DFT results

- N vacancy close to the Si(001)/Si3N4 interface, interface 1, depth 3.7 Å into a-Si3N4, 3 silicon neighbors: TASK (remark: one site in one model; shallow levels aren't counted) stable charge with the Fermi level at the VBM of Si 1 e, stable charge with the Fermi level at the CBM of Si -1 e